formula; system; functional; remark; energy change on desorption of the etch product [eV]
β-ZrF4(100); reaction ZrI* + 3 F* → Zr vacancy + ZrF3I(g) at a top Zr atom (originally bonded to 6 F), 1.54 nm² cell; rev-vdW-DF2//r2SCAN+rVV10; not checked against measurements; 2.52
amorphous HfO₂ surface with an F coverage of 6.7 nm⁻²; reaction Hf(py)* + 4 F* → Hf vacancy + HfF4(py)(g) (py = pyridine) at a top Hf atom (originally bonded to 5 F and 1 O), 1.19 nm² cell; r2SCAN+rVV10; "not checked against measurements; a state may be metastable; one patch of a glass that a learned potential made; the surface is metastable, as it has a lower form"; 4.47
NiF2(110); reaction Ni(CH3)2* → Ni vacancy + Ni(CH3)2(g) at a top Ni atom (originally bonded to 5 F), 1.20 nm² cell; RPBE//r2SCAN+rVV10; "not checked against measurements; another spin state is close in energy; includes a rearrangement of the surface"; 1.17
(111) BaF₂; reaction Ba(acac)2* → Ba vacancy + Ba(acac)2(g) at a top Ba atom (originally bonded to 7 F), 1.48 nm² cell; r2SCAN+rVV10; not checked against measurements; 5.14
β-ZrF₄(100) slab; reaction ZrCl4* → Zr vacancy + ZrCl4(g) at a top Zr atom (originally bonded to 6 F), 1.54 nm² cell; rev-vdW-DF2//r2SCAN+rVV10; "not checked against measurements; a state may be metastable"; 1.45
ZnF₂(110) with an extra ZnF₂ formula unit; reaction ZnCl* + F* → ZnFCl(g) at the added Zn atom (originally bonded to 5 F), 1.65 nm² cell; r2SCAN+rVV10; not checked against measurements; 2.30
α-AlF₃(011̄2) carrying one AlF₃ adspecies; reaction AlBr* + 2 F* → AlF2Br(g) at the added Al atom (originally bonded to 5 F), 1.92 nm² cell; rev-vdW-DF2//r2SCAN+rVV10; not checked against measurements; 2.74
GaF₃(011̄2) with an extra GaF₃ formula unit; reaction Ga(hfac)3* → Ga(hfac)3(g) at the added Ga atom (originally bonded to 6 F), 2.01 nm² cell; rev-vdW-DF2//r2SCAN+rVV10; "not checked against measurements; a state may be metastable"; 1.56
amorphous HfF4; reaction Hf(hfac)4* → Hf vacancy + Hf(hfac)4(g) at a top Hf atom (originally bonded to 6 F), 1.39 nm² cell; r2SCAN+rVV10; "not checked against measurements; a state may be metastable; crowded by its periodic images; one site of one small amorphous model"; 2.12
(100) LiF; reaction Li(C2H5)* → Li vacancy + Li(C2H5)(g) at a top Li atom (originally bonded to 5 F), 1.18 nm² cell; ωB97M-V//r2SCAN+rVV10; not checked against measurements; 3.06
amorphous AlOF; reaction Al(PMe3)2* + 3 F* → Al vacancy + AlF3(PMe3)2(g) at a top Al atom (originally bonded to 4 F and 2 O), in a rebuilt form of the surface, 1.39 nm² cell; rev-vdW-DF2//r2SCAN+rVV10; "not checked against measurements; a state may be metastable; one site of one small amorphous model"; 3.36
Rh(111) with a single adatom; reaction Rh(HCOO)2* → Rh(HCOO)2(g) at the added Rh atom (originally bonded to 3 Rh), 1.55 nm² cell; rev-vdW-DF2//r2SCAN+rVV10; "not checked against measurements; its electronic state is in doubt; r2SCAN+rVV10's magnetism here may be an artefact"; 3.65
fluorinated (101̄0) facet of wurtzite-phase ZnO carrying 11.9 F per square nanometre; reaction Zn(CH3COO)2* → Zn vacancy + Zn(CH3COO)2(g) at a top Zn atom (originally bonded to 4 F and 1 O), 1.34 nm² cell; RPBE//r2SCAN+rVV10; "not checked against measurements; the surface is metastable, as it has a lower form"; 1.09
NiCl2(10-14) with one added NiCl2 unit; reaction Ni(hfac)2* → Ni(hfac)2(g) at the added Ni atom (originally bonded to 4 Cl), 1.44 nm² cell; RPBE//r2SCAN+rVV10; "not checked against measurements; a structure isn't fully relaxed; another spin state is close in energy; crowded by its periodic images"; -1.21
(001) SnF₄; reaction Sn(SCH3)3* + F* → Sn vacancy + SnF(SCH3)3(g) at a top Sn atom (originally bonded to 6 F), 1.65 nm² cell; HSE06-D3(BJ)//r2SCAN+rVV10; "not checked against measurements; a state may be metastable"; 3.55
Co(0001) with a single adatom; reaction Co(tfac)* → Co(tfac)(g) (tfac = trifluoroacetylacetonate) at the added Co atom (originally bonded to 3 Co), 1.31 nm² cell; rev-vdW-DF2//r2SCAN+rVV10; not checked against measurements; 3.12
F-covered monoclinic ZrO₂(1̄11), 18.0 F atoms/nm²; reaction Zr(acac)4* → Zr vacancy + Zr(acac)4(g) at a top Zr atom (originally bonded to already come out onto the surface, 6.4 Å from its site, and has 6 F), in a rebuilt form of the surface, 1.33 nm² cell; RPBE//r2SCAN+rVV10; "not checked against measurements; a state may be metastable; crowded by its periodic images; includes a rearrangement of the surface; the surface has many rebuilt forms, and lower ones may exist; the surface is metastable, as it has a lower form"; -0.85
bare bixbyite In2O3(111); reaction In(CF3COO)3* + 3 H* (on O) → In vacancy holding 3 H + In(CF3COO)3(g) at a top In atom (originally bonded to 5 O), 1.78 nm² cell; r2SCAN+rVV10; "not checked against measurements; a state may be metastable"; 4.81
fluorinated anatase TiO₂(101) carrying 10.3 F/nm²; reaction Ti(hfac)* + 3 F* → Ti vacancy + TiF3(hfac)(g) at a top Ti atom (originally bonded to 4 O and 2 F), 1.16 nm² cell; rev-vdW-DF2//r2SCAN+rVV10; not checked against measurements; 2.80
(010) YF₃; reaction Y(hfac)2* + F* → Y vacancy + YF(hfac)2(g) at a top Y atom (originally bonded to 8 F), 1.66 nm² cell; ωB97M-V//r2SCAN+rVV10; "not checked against measurements; a state may be metastable"; 5.84
α-Al₂O₃(0001) slab with a fluorinated surface holding 10.2 F per nm²; reaction AlI* + 2 F* → Al vacancy + AlF2I(g) at a top Al atom (originally bonded to 3 F and 3 O), in a rebuilt form of the surface, 1.37 nm² cell; rev-vdW-DF2//r2SCAN+rVV10; "not checked against measurements; the starting site has a lower form; the surface has many rebuilt forms, and lower ones may exist"; 4.09
(101̄4) MgCl₂; reaction Mg* + 2 Cl* → Mg vacancy + MgCl2(g) at a top Mg atom (originally bonded to 5 Cl), 1.56 nm² cell; ωB97M-V//r2SCAN+rVV10; not checked against measurements; 3.39
MgF2(110); reaction Mg(CO)2* + 2 F* → Mg vacancy + MgF2(CO)2(g) at a top Mg atom (originally bonded to 5 F), 1.58 nm² cell; rev-vdW-DF2//r2SCAN+rVV10; "not checked against measurements; a state may be metastable"; 3.57
fluorinated β-Ga₂O₃(010) with 11.6×10¹⁴ F/cm²; reaction Ga(CH3COO)* + 2 F* → Ga vacancy + GaF2(CH3COO)(g) at a top Ga atom (originally bonded to 3 F and 2 O), 1.37 nm² cell; rev-vdW-DF2//r2SCAN+rVV10; "not checked against measurements; the surface is metastable, as it has a lower form"; 4.49